First-principles data

When Sn₅Ge₅Si₆ in #8 (biaxial ε∥ = +1.5%, (001) plane) is calculated with PET-OMat-S (machine-learned potential), the V/N is 26.6 Å³/atom.